{"formula": "hexagonal Pd₂Ge", "sg": "P6₃/mmc", "case": "under 10 GPa pressure", "xc": "WC", "average DOS within approximately ±0.2 eV of the Fermi level [states/eV per atom]": 0.464}
{"formula": "trigonal LiCuB₂Si₂", "sg": "P3̄m1", "case": "under 3 GPa pressure", "xc": "vdW-DF-C09", "average DOS within approximately ±0.2 eV of the Fermi level [states/eV per atom]": 0.153}
{"formula": "CuSn3O4", "sg": "P4mm", "xc": "DFT (r2SCAN)", "average DOS within approximately ±0.2 eV of the Fermi level [states/eV per atom]": 0.201}
{"formula": "GeBiSbTe4", "sg": "R3m", "case": "+0.8% uniaxial strain along [1-100]", "xc": "rev-vdW-DF2", "remark": "doubtful", "average DOS within approximately ±0.2 eV of the Fermi level [states/eV per atom]": 0.176}
{"formula": "orthorhombic CoNiAl₂", "sg": "Pmm2", "case": "+0.5% [001] uniaxial strain", "xc": "DFT (PBE)", "average DOS within approximately ±0.2 eV of the Fermi level [states/eV per atom]": 0.629, "Fermi velocity averaged over the Fermi surface [10⁵ m/s]": 3.090, "total energy per atom referenced to zero strain [meV per atom]": 0.187, "longitudinal stress in uniaxial tension (+) or compression (−) [GPa]": 0.847}
{"formula": "rhombohedral ReSTe", "sg": "R3m", "case": "under 1.5 GPa pressure", "xc": "r2SCAN+rVV10", "average DOS within approximately ±0.2 eV of the Fermi level [states/eV per atom]": 0.693, "Fermi velocity averaged over the Fermi surface [10⁵ m/s]": 3.493}
{"formula": "CuAuTe", "sg": "Cmcm", "xc": "DFT (PBEsol)", "average DOS within approximately ±0.2 eV of the Fermi level [states/eV per atom]": 0.223}
{"formula": "SnCdS2", "sg": "P4/mmm", "case": "+2% uniaxial strain along [100]", "xc": "DFT (PBEsol)", "average DOS within approximately ±0.2 eV of the Fermi level [states/eV per atom]": 0.187, "Fermi velocity averaged over the Fermi surface [10⁵ m/s]": 6.673, "total energy per atom referenced to zero strain [meV per atom]": 1.421, "longitudinal stress in uniaxial tension (+) or compression (−) [GPa]": 1.169}
{"formula": "cubic tantalum", "sg": "Im3̄m", "case": "under 4 GPa pressure", "xc": "DFT (r2SCAN)", "average DOS within approximately ±0.2 eV of the Fermi level [states/eV per atom]": 1.238, "Fermi velocity averaged over the Fermi surface [10⁵ m/s]": 6.272}
{"formula": "trigonal ZrWMo₂N₄", "sg": "P3̄m1", "xc": "DFT (PBE)", "remark": "doubtful: the k-mesh, or the interpolation on it, may be too coarse", "average DOS within approximately ±0.2 eV of the Fermi level [states/eV per atom]": 0.392}
{"formula": "cubic Fe₇W", "sg": "Im3̄m", "case": "shear strain of +0.75% between the [110] and [001] directions", "xc": "PW91", "average DOS within approximately ±0.2 eV of the Fermi level [states/eV per atom]": 0.599, "spin polarization P close to the Fermi level [%]": -0.11, "largest local magnetic moment (spin contribution) [μ_B]": 2.433, "total energy per atom referenced to zero strain [meV per atom]": 0.268, "tangential stress [GPa]": 0.959}
{"formula": "orthorhombic Pb₂InN", "sg": "Cmcm", "xc": "DFT (r2SCAN)", "average DOS within approximately ±0.2 eV of the Fermi level [states/eV per atom]": 0.381}